Computed values

CuRhTi (C2/c), under biaxial strain of +3% in the (010) plane by MACE-MPA-0 (machine-learned potential) (remark: without LO-TO splitting) → highest zone-center phonon 242 cm⁻¹